{"compound": "Ba2TiRuO6", "space_group": "P4/mmm", "method": "GGA-PBE", "bulk elastic modulus [GPa]": 156}
{"compound": "LuSi2NbO8", "space_group": "I-4m2", "method": "MACE-MPA-0+D3(BJ) (machine-learned potential)", "bulk elastic modulus [GPa]": 211}
{"compound": "EuSrVO4", "space_group": "I4mm", "method": "PET-OMat-S (machine-learned potential)", "bulk elastic modulus [GPa]": 129}
{"compound": "Ba2SrPBi", "space_group": "P4/mmm", "method": "MACE-MPA-0 (machine-learned potential)", "bulk elastic modulus [GPa]": 30}
{"compound": "MgZn5S5Te", "space_group": "P3m1", "method": "MACE-MPA-0 (machine-learned potential)", "bulk elastic modulus [GPa]": 57}
{"compound": "Ag3In2CoO6", "space_group": "C2/m", "method": "PET-OMAD-S (machine-learned potential)", "bulk elastic modulus [GPa]": 133}
{"compound": "Ca2ZrTiO6", "space_group": "P4/mmm", "system": "on the lattice of Sr2ZrTiO6", "method": "GGA-PBE", "bulk elastic modulus [GPa]": 142}
{"compound": "Cs2RbBr3", "space_group": "I4/mmm", "method": "SevenNet-l3i5 (machine-learned potential)", "bulk elastic modulus [GPa]": 10}
{"compound": "TiMoN2", "space_group": "P-6m2", "method": "PET-OMAD-S (machine-learned potential)", "bulk elastic modulus [GPa]": 297}
{"compound": "Ga3PAsSb", "space_group": "P3m1", "method": "PET-OMat-S (machine-learned potential)", "bulk elastic modulus [GPa]": 55}
{"compound": "NaLaSbI", "space_group": "P4/mmm", "method": "GGA-PBE", "bulk elastic modulus [GPa]": 33}
{"compound": "WC-type vanadium(III) nitride", "observed": "VN (B1, Fm-3m): bulk modulus 268 GPa (film on MgO substrate)", "method": "PET-OMat-S (machine-learned potential)", "bulk elastic modulus [GPa]": 348}
{"compound": "In5GaN6", "space_group": "P31m", "method": "PET-OMAD-S (machine-learned potential)", "bulk elastic modulus [GPa]": 137}
{"compound": "PbSiGe2", "space_group": "P-4m2", "method": "GGA-PBE", "bulk elastic modulus [GPa]": 49}
{"compound": "HgLi5", "space_group": "P-6m2", "method": "PET-OMAD-S (machine-learned potential)", "bulk elastic modulus [GPa]": 18}
{"compound": "FePd4", "space_group": "R-3m", "method": "MACE-MPA-0 (machine-learned potential)", "bulk elastic modulus [GPa]": 153}